Computed values

With DFT (r2SCAN), we obtain for tetragonal BaZn2Bi2 (No. 139) a density of electronic states g(E) within roughly 0.4 eV on either side of the Fermi level of 0.246 states/eV per atom.